DFT results

YAl3N4 (Cm, monoclinic), Nb-for-Y substitution (Nb_{Y}), ordered phase of the alloy / r2SCAN (remark: the spin is unsure) / no. of unpaired e⁻ (charge +2): 0.0 / no. of unpaired e⁻ (charge +1): 1 / Nb site-projected magnetic moment inside the PAW augmentation sphere, defect charge +1: 0.62 μB
GaAl7N8 (Cm), Pb on Ga's site, an ordered alloy / r2SCAN / no. of unpaired e⁻ (charge +1): 0.0 / no. of unpaired e⁻ (charge 0): 1 / no. of unpaired e⁻ (charge -1): 0.0 / Pb site-projected magnetic moment inside the PAW augmentation sphere, defect charge 0: 0.15 μB
ordered Mg0.5Zn0.5O (Pmc21, orthorhombic), Ce-for-Mg substitution (Ce_{Mg}), ordered phase of the alloy / r2SCAN / no. of unpaired e⁻ (charge +2): 0.0 / no. of unpaired e⁻ (charge +1): 1 / Ce site-projected magnetic moment inside the PAW augmentation sphere, defect charge +1: 0.95 μB
ordered Mg0.5Zn0.5Se (P-4m2, tetragonal), Sn-for-Mg substitution (Sn_{Mg}), ordered phase of the alloy / r2SCAN+rVV10 / no. of unpaired e⁻ (charge +2): 0.0 / no. of unpaired e⁻ (charge +1): 1 / no. of unpaired e⁻ (charge 0): 0.0 / Sn site-projected magnetic moment inside the PAW augmentation sphere, defect charge +1: 0.18 μB
MgAl2O4 spinel (Fd-3m), Bi on Al's site / r2SCAN / no. of unpaired e⁻ (charge +2): 0.0 / no. of unpaired e⁻ (charge +1): 1 / no. of unpaired e⁻ (charge 0): 0.0 / no. of unpaired e⁻ (charge -1): 1 / no. of unpaired e⁻ (charge -2): 0.0 / no. of unpaired e⁻ (charge -3): 1
cadmium telluride (CdTe), Bi-for-Cd substitution (Bi_{Cd}) / r2SCAN+rVV10 / no. of unpaired e⁻ (charge +1): 0.0 / no. of unpaired e⁻ (charge 0): 1
α-arsenic tritelluride (C2/m, monoclinic), Mn-for-As substitution (Mn_{As}), Wyckoff letter i, multiplicity 4, bonded to 6 Te, mean bond length 2.88 Å / r2SCAN+rVV10 / no. of unpaired e⁻ (charge +1): 3 / no. of unpaired e⁻ (charge 0): 4 / no. of unpaired e⁻ (charge -1): 5 / Mn site-projected magnetic moment inside the PAW augmentation sphere, defect charge +1: 3.52 μB / Mn site-projected magnetic moment inside the PAW augmentation sphere, defect charge 0: 3.91 μB / Mn site-projected magnetic moment inside the PAW augmentation sphere, defect charge -1: 4.26 μB
monoclinic arsenic selenide (P21/c, monoclinic), I-for-Se substitution (I_{Se}), site 4e (2 × As, mean bond length 2.43 Å) / r2SCAN+rVV10 / no. of unpaired e⁻ (charge +1): 0.0 / no. of unpaired e⁻ (charge 0): 1 / I site-projected magnetic moment inside the PAW augmentation sphere, defect charge 0: 0.06 μB
c-boron nitride, Ag interstitial (Ag_{i}) / r2SCAN (remark: the spin is unsure; a lower state may be missing) / no. of unpaired e⁻ (charge +2): 1 / Ag site-projected magnetic moment inside the PAW augmentation sphere, defect charge +2: 0.32 μB
aluminum arsenide (AlAs), P interstitial (P_{i}) / r2SCAN (remark: a lower state may be missing; the guest may have taken a host atom's site) / no. of unpaired e⁻ (charge +3): 0.0
sinoite (disilicon dinitride oxide), Na-for-Si substitution (Na_{Si}) / r2SCAN (remark: the spin is unsure) / no. of unpaired e⁻ (charge -1): 2
ordered In0.25Al0.75P (P-43m, cubic), Be-for-Al substitution (Be_{Al}), ordered phase of the alloy / r2SCAN / no. of unpaired e⁻ (charge 0): 1 / no. of unpaired e⁻ (charge -1): 0.0 / Be site-projected magnetic moment inside the PAW augmentation sphere, defect charge 0: 0.00 μB
silicon carbodiimide nitride (Si2CN4) (Aea2, orthorhombic), Co-for-C substitution (Co_{C}) / r2SCAN / no. of unpaired e⁻ (charge 0): 3 / no. of unpaired e⁻ (charge -2): 3 / no. of unpaired e⁻ (charge -3): 2 / Co site-projected magnetic moment inside the PAW augmentation sphere, defect charge 0: 2.05 μB / Co site-projected magnetic moment inside the PAW augmentation sphere, defect charge -2: 2.42 μB / Co site-projected magnetic moment inside the PAW augmentation sphere, defect charge -3: 1.74 μB
ordered In0.125Al0.875N (Cm, monoclinic), Sr-for-In substitution (Sr_{In}), ordered phase of the alloy / r2SCAN (remark: the spin is unsure) / no. of unpaired e⁻ (charge +1): 2 / no. of unpaired e⁻ (charge 0): 1 / no. of unpaired e⁻ (charge -1): 0.0 / Sr site-projected magnetic moment inside the PAW augmentation sphere, defect charge +1: 0.19 μB
Al7BN8 (Cm, monoclinic), Fe-for-B substitution (Fe_{B}), ordered phase of the alloy / r2SCAN / no. of unpaired e⁻ (charge +2): 3 / no. of unpaired e⁻ (charge +1): 4 / no. of unpaired e⁻ (charge 0): 5 / no. of unpaired e⁻ (charge -1): 4 / Fe site-projected magnetic moment inside the PAW augmentation sphere, defect charge +2: 2.79 μB / Fe site-projected magnetic moment inside the PAW augmentation sphere, defect charge +1: 3.40 μB
monoclinic gallium(III) oxide, Cl interstitial (Cl_{i}) / r2SCAN (remark: the spin is unsure; a lower state may be missing) / no. of unpaired e⁻ (charge +3): 0.0 / no. of unpaired e⁻ (charge +2): 1 / no. of unpaired e⁻ (charge +1): 0.0 / no. of unpaired e⁻ (charge -1): 0.0 / Cl site-projected magnetic moment inside the PAW augmentation sphere, defect charge +2: 0.30 μB
CuAu-ordered Ga0.5Al0.5As, Mn interstitial (Mn_{i}), ordered phase of the alloy / r2SCAN (remark: a lower state may be missing) / no. of unpaired e⁻ (charge +2): 5 / no. of unpaired e⁻ (charge +1): 4 / no. of unpaired e⁻ (charge 0): 3 / Mn site-projected magnetic moment inside the PAW augmentation sphere, defect charge +2: 4.08 μB / Mn site-projected magnetic moment inside the PAW augmentation sphere, defect charge +1: 3.71 μB / Mn site-projected magnetic moment inside the PAW augmentation sphere, defect charge 0: 3.14 μB
ordered Sc0.125Al0.875N (Cm, monoclinic), Bi-for-Sc substitution (Bi_{Sc}), ordered phase of the alloy / r2SCAN (remark: the spin is unsure) / no. of unpaired e⁻ (charge +2): 0.0 / no. of unpaired e⁻ (charge +1): 1 / no. of unpaired e⁻ (charge 0): 0.0 / no. of unpaired e⁻ (charge -1): 1 / Bi site-projected magnetic moment inside the PAW augmentation sphere, defect charge +1: 0.05 μB / Bi site-projected magnetic moment inside the PAW augmentation sphere, defect charge -1: 0.30 μB
ferroelectric LiNbO3 (R3c), interstitial Mo / r2SCAN (remark: the spin is unsure; a lower state may be missing; the guest may have taken a host atom's site) / no. of unpaired e⁻ (charge +2): 2
luzonite-type Ga0.75Al0.25As, K-for-Ga substitution (K_{Ga}), ordered phase of the alloy / r2SCAN (remark: the spin is unsure) / no. of unpaired e⁻ (charge 0): 2 / no. of unpaired e⁻ (charge -1): 1 / no. of unpaired e⁻ (charge -2): 0.0 / K site-projected magnetic moment inside the PAW augmentation sphere, defect charge 0: 0.08 μB / K site-projected magnetic moment inside the PAW augmentation sphere, defect charge -1: 0.02 μB
ordered AlSb0.75As0.25 (P-43m, cubic), Ni interstitial (Ni_{i}), ordered phase of the alloy / r2SCAN+rVV10 (remark: a lower state may be missing) / no. of unpaired e⁻ (charge +2): 2 / no. of unpaired e⁻ (charge +1): 1 / no. of unpaired e⁻ (charge 0): 0.0 / Ni site-projected magnetic moment inside the PAW augmentation sphere, defect charge +2: 1.09 μB / Ni site-projected magnetic moment inside the PAW augmentation sphere, defect charge +1: 0.75 μB
ordered Ga0.25Al0.75P (P-43m, cubic), Ni-for-Al substitution (Ni_{Al}), ordered phase of the alloy / r2SCAN / no. of unpaired e⁻ (charge 0): 3 / no. of unpaired e⁻ (charge -1): 2 / no. of unpaired e⁻ (charge -2): 1 / Ni site-projected magnetic moment inside the PAW augmentation sphere, defect charge 0: 1.33 μB / Ni site-projected magnetic moment inside the PAW augmentation sphere, defect charge -1: 1.20 μB / Ni site-projected magnetic moment inside the PAW augmentation sphere, defect charge -2: 0.72 μB
α-quartz germania, Pd-for-Ge substitution (Pd_{Ge}) / r2SCAN (remark: the spin is unsure) / no. of unpaired e⁻ (charge -4): 0.0 / Pd site-projected magnetic moment inside the PAW augmentation sphere, defect charge +4: 0.10 μB / Pd site-projected magnetic moment inside the PAW augmentation sphere, defect charge +3: 0.54 μB / Pd site-projected magnetic moment inside the PAW augmentation sphere, defect charge +1: 0.41 μB / Pd site-projected magnetic moment inside the PAW augmentation sphere, defect charge 0: 0.90 μB / Pd site-projected magnetic moment inside the PAW augmentation sphere, defect charge -1: 0.59 μB
rutile magnesium fluoride (P42/mnm, tetragonal), Pb-for-Mg substitution (Pb_{Mg}) / r2SCAN / no. of unpaired e⁻ (charge +2): 0.0 / no. of unpaired e⁻ (charge +1): 1 / no. of unpaired e⁻ (charge 0): 0.0 / no. of unpaired e⁻ (charge -1): 1 / Pb site-projected magnetic moment inside the PAW augmentation sphere, defect charge +1: 0.37 μB / Pb site-projected magnetic moment inside the PAW augmentation sphere, defect charge -1: 0.30 μB
indium gallium zinc oxide (ZnInGaO4) (R3m, rhombohedral), Sr-for-In substitution (Sr_{In}) / r2SCAN / no. of unpaired e⁻ (charge +1): 0.0
GaAlSb2 (P-4m2), Cr on Ga's site, an ordered alloy / r2SCAN+rVV10 / no. of unpaired e⁻ (charge 0): 3 / no. of unpaired e⁻ (charge -1): 4 / no. of unpaired e⁻ (charge -2): 5 / Cr site-projected magnetic moment inside the PAW augmentation sphere, defect charge 0: 3.22 μB / Cr site-projected magnetic moment inside the PAW augmentation sphere, defect charge -1: 3.40 μB / Cr site-projected magnetic moment inside the PAW augmentation sphere, defect charge -2: 3.57 μB
B-niobium(V) oxide, Re-for-Nb substitution (Re_{Nb}) / r2SCAN (remark: the spin is unsure) / no. of unpaired e⁻ (charge +2): 0.0 / no. of unpaired e⁻ (charge +1): 1 / no. of unpaired e⁻ (charge 0): 2 / no. of unpaired e⁻ (charge -1): 3 / no. of unpaired e⁻ (charge -2): 0.0 / no. of unpaired e⁻ (charge -3): 1
Mg3CdTe4 (P-43m), Nb on Cd's site, an ordered alloy / r2SCAN+rVV10 (remark: the spin is unsure) / no. of unpaired e⁻ (charge +2): 1 / no. of unpaired e⁻ (charge +1): 2 / no. of unpaired e⁻ (charge 0): 3 / Nb site-projected magnetic moment inside the PAW augmentation sphere, defect charge +2: 0.81 μB / Nb site-projected magnetic moment inside the PAW augmentation sphere, defect charge +1: 1.46 μB / Nb site-projected magnetic moment inside the PAW augmentation sphere, defect charge 0: 1.99 μB
ordered Ga0.875Al0.125As (F-43m, cubic), Rh-for-Al substitution (Rh_{Al}), ordered phase of the alloy / r2SCAN (remark: the spin is unsure; a lower state may be missing) / no. of unpaired e⁻ (charge +1): 1 / Rh site-projected magnetic moment inside the PAW augmentation sphere, defect charge +1: 0.45 μB
ordered Mg0.125Zn0.875Se (F-43m, cubic), C-for-Zn substitution (C_{Zn}), ordered alloy, 24g, Se×4 at 2.46 Å on average / r2SCAN / no. of unpaired e⁻ (charge +2): 0.0 / no. of unpaired e⁻ (charge +1): 1 / no. of unpaired e⁻ (charge 0): 0.0 / no. of unpaired e⁻ (charge -1): 1 / C site-projected magnetic moment inside the PAW augmentation sphere, defect charge +1: 0.41 μB / C site-projected magnetic moment inside the PAW augmentation sphere, defect charge -1: 0.45 μB
ferroelectric lithium tantalate, Fe interstitial (Fe_{i}) / r2SCAN (remark: a lower state may be missing) / no. of unpaired e⁻ (charge +6): 4 / no. of unpaired e⁻ (charge 0): 2 / no. of unpaired e⁻ (charge -2): 0.0 / Fe site-projected magnetic moment inside the PAW augmentation sphere, defect charge +6: 2.47 μB / Fe site-projected magnetic moment inside the PAW augmentation sphere, defect charge 0: 2.71 μB
Ge4Se3S (P-1), N on S's site, an ordered alloy / r2SCAN+rVV10 / no. of unpaired e⁻ (charge 0): 1 / no. of unpaired e⁻ (charge -1): 0.0